Simulation summary

ScGe (Cmcm), (010) top surface, current along [001], single crystal with fully diffuse surfaces
functional: r2SCAN + a Boltzmann size-effect model
remark: not checked against measurements; its bulk resistivity comes from a calculation that missed its lab check
line resistivity at 295 K (5 nm CD, aspect ratio 1): 20.4 μΩ·cm
line resistivity at 295 K (10 nm CD, aspect ratio 1): 15.7 μΩ·cm
line resistivity at 295 K (20 nm CD, aspect ratio 1): 13.2 μΩ·cm

tetragonal Ru2Al3 intermetallic (No. 139), single-crystalline, (100) top surface, I ∥ [010], specularity parameter p = 0 at all surfaces
functional: r2SCAN + a Boltzmann size-effect model
remark: not checked against measurements; its bulk resistivity comes from a calculation that missed its lab check
line resistivity at 295 K (5 nm CD, aspect ratio 1): 20.6 μΩ·cm
line resistivity at 295 K (10 nm CD, aspect ratio 1): 13.6 μΩ·cm
line resistivity at 295 K (20 nm CD, aspect ratio 1): 9.91 μΩ·cm

epsilon-Cu3Sn (No. 59), orientation-averaged, single crystal, fully diffuse surfaces, a < b
functional: RPBE + a Boltzmann size-effect model
remark: not checked against measurements; its bulk resistivity comes from a calculation that missed its lab check
line resistivity at 295 K (5 nm CD, aspect ratio 1): 27.8 μΩ·cm
line resistivity at 295 K (10 nm CD, aspect ratio 1): 17.5 μΩ·cm
line resistivity at 295 K (20 nm CD, aspect ratio 1): 12.3 μΩ·cm
line resistivity at 295 K (50 nm CD, aspect ratio 1): 9.23 μΩ·cm

B2 RuAl (Pm-3m), averaged over orientations, single crystal with fully diffuse surfaces
functional: PBEsol + a Boltzmann size-effect model
remark: not checked against measurements; its bulk resistivity comes from a calculation that missed its lab check
line resistivity at 295 K (5 nm CD, aspect ratio 1): 17.7 μΩ·cm
line resistivity at 295 K (10 nm CD, aspect ratio 1): 12.0 μΩ·cm
line resistivity at 295 K (20 nm CD, aspect ratio 1): 9.07 μΩ·cm
line resistivity at 295 K (50 nm CD, aspect ratio 1): 7.43 μΩ·cm

CrB-type ScSi (Cmcm), averaged over orientations, single crystal with fully diffuse surfaces
functional: r2SCAN + a Boltzmann size-effect model
remark: not checked against measurements; its bulk resistivity comes from a calculation that missed its lab check
line resistivity at 295 K (5 nm CD, aspect ratio 1): 88.6 μΩ·cm
line resistivity at 295 K (10 nm CD, aspect ratio 1): 58.1 μΩ·cm
line resistivity at 295 K (20 nm CD, aspect ratio 1): 42.8 μΩ·cm
line resistivity at 295 K (50 nm CD, aspect ratio 1): 34.1 μΩ·cm

AlB2-type ScB2 (P6/mmm), (0001) top surface, current along [11-20], single crystal with fully diffuse surfaces
functional: r2SCAN + a Boltzmann size-effect model
remark: not checked against measurements; its bulk resistivity comes from a calculation that missed its lab check
line resistivity at 295 K (5 nm CD, aspect ratio 1): 27.0 μΩ·cm
line resistivity at 295 K (10 nm CD, aspect ratio 1): 17.5 μΩ·cm
line resistivity at 295 K (20 nm CD, aspect ratio 1): 12.7 μΩ·cm

cubic LiIrIn2 intermetallic (No. 225), single-crystalline, (001) top surface, I ∥ [110], specularity parameter p = 0 at all surfaces
functional: r2SCAN + a Boltzmann size-effect model
remark: not checked against measurements; its bulk resistivity comes from a calculation that missed its lab check
line resistivity at 295 K (5 nm CD, aspect ratio 1): 28.5 μΩ·cm
line resistivity at 295 K (10 nm CD, aspect ratio 1): 18.5 μΩ·cm
line resistivity at 295 K (20 nm CD, aspect ratio 1): 13.5 μΩ·cm

hexagonal yttrium nickel boride YNi4B (No. 191), (0001) single crystal, in-plane transport perpendicular to [11-20], fully diffuse surface scattering (p = 0)
functional: r2SCAN + a Boltzmann size-effect model
remark: not checked against measurements; its bulk resistivity comes from a calculation that missed its lab check
line resistivity at 295 K (5 nm CD, aspect ratio 1): 78.4 μΩ·cm
line resistivity at 295 K (10 nm CD, aspect ratio 1): 52.9 μΩ·cm
line resistivity at 295 K (20 nm CD, aspect ratio 1): 40.1 μΩ·cm